DFT results

| Crystal | Space group | Case | Functional | Remark | Result |
|---|---|---|---|---|---|
| trigonal SnGe<sub>2</sub>SeTe<sub>2</sub> | P3m1 | - | r2SCAN | - | m<sub>h</sub>* (harmonic average over directions) 0.203 m_e |
| Sn2GeCSi8 | Cm | - | r2SCAN | - | volumetric mass density 3.463 g/cm3; average nearest-neighbor distance 2.279 angstrom; a-axis length 10.92 angstrom; b-axis length 3.812 angstrom; lattice constant c 12.60 angstrom; β (conventional cell) 91.59 deg |
| monoclinic PtNiGe<sub>2</sub> | P2<sub>1</sub>/m | (010) facet, 3.6 Å film | PBEsol | - | average nearest-neighbor distance 2.413 angstrom; slab thickness between the outermost nuclei 2.729 angstrom; shortest nearest-neighbor distance 2.383 angstrom |
| monoclinic ordered In<sub>0.4</sub>Ga<sub>0.2</sub>Al<sub>0.4</sub>As | Cm | (010) facet, 8.4 Å film | PBE | - | VBM depth below vacuum 5.11 eV |
| monoclinic ordered CuIn<sub>0.5</sub>Al<sub>0.5</sub>O<sub>2</sub> | C2/m | - | PBE | - | ΔE<sub>f</sub> -1.55 eV atom⁻¹ |
| monoclinic BiSbSeTe<sub>2</sub> | P2/m | freestanding sheet, 2 layers | PBE+D3(BJ) | - | calculated band-gap energy 0.41 eV |
| B2 ScRu | Pm-3m | (110) surface, 6.7 Å film | PBE | - | N(E) within ~0.2 eV of E<sub>F</sub> 1.145 states/eV per atom |
| rhombohedral Mo<sub>3</sub>CP<sub>2</sub> | R32 | (10-10) facet, 9.4 Å film | PBEsol | - | work function Φ 4.44 eV |
| ordered Ga<sub>0.8</sub>Al<sub>0.2</sub>P | - | film with its surfaces parallel to the (100) planes, about 9 Å thick ({310} on the underlying cubic axes), with In for the outermost Ga | PBE0@PBE | - | calculated smallest direct gap 2.706 eV |
| orthorhombic TiMo | Cmmm | (010) facet, 16.4 Å film | PBE | - | N(E) within ~0.2 eV of E<sub>F</sub> 1.198 states/eV per atom |
| rhombohedral GaScAl<sub>2</sub>O<sub>6</sub> | R3 | - | PBEsol | - | m<sub>h</sub>* (harmonic average over directions) 1.681 m_e |
| Mg2SnGeO6 | R3 | neutral Sn vacancy, 40-atom cell | PBEsol | - | total magnetization of the cell 4.001 μB; maximum spin magnetic moment on a single atom 0.501 μB |
| InGa2PSb2 | P3m1 | (11-20) surface, 6.5 Å film | PBE | - | E<sub>vac</sub> − E<sub>CBM</sub> 4.46 eV |
| γ-TiCu | - | (100) facet, 7.8 Å film | PBE | - | work function Φ 3.55 eV |
| orthorhombic Ba<sub>2</sub>Sn | Pnma | (010) facet, 5.7 Å film | PBE | - | work function Φ 1.97 eV |
| rhombohedral Ta<sub>2</sub>Mo<sub>2</sub>O<sub>11</sub> | R-3m | freestanding sheet, 2 layers | HSE06@PBE | - | VBM depth below vacuum 9.80 eV |
| HfZr3P4I4 | P3m1 | - | HSEsol | doubtful: it includes the strain energy of another functional's geometry | alloy formation enthalpy from the P3m1 parent compounds ZrPI and HfPI -0.103 meV per atom |
| Ni3S2 | R32 | (0001) surface, 14.0 Å film | PBE | - | N(E) within ~0.2 eV of E<sub>F</sub> 0.712 states/eV per atom |
| monoclinic ordered Al<sub>0.5</sub>Ga<sub>0.5</sub>N | Cm | - | PBEsol | - | max. Γ phonon freq. (computed cell) 703.2 cm⁻¹ |
| hexagonal Ag<sub>2</sub>Cr<sub>3</sub>S<sub>6</sub>Te | P-62m | - | WC | - | calculated band-gap energy 0.00 eV |
| MoSi2-type FeAl2 | I4/mmm | (001) surface, 12.7 Å film | PBE | doubtful | work function Φ 2.83 eV |
| Mo2WS3Te3 | - | sheet | Stillinger-Weber (force field) | doubtful: the cell and its end members may not have kept one structure | ΔE<sub>mix</sub> vs. isostructural 2D MoSTe and 2D WSTe -0.006 meV per atom |
| orthorhombic PtPd<sub>3</sub>Ni<sub>2</sub>Si<sub>3</sub> | Amm2 | - | PW91 | doubtful: it includes the strain energy of another functional's geometry | ΔE<sub>f</sub> -0.62 eV atom⁻¹ |
| alpha-PbO2-type SnO<sub>2</sub> | - | (001) facet, 5.3 Å film | r2SCAN | doubtful: it includes the strain energy of another functional's geometry | surface energy 1.60 J/m2 |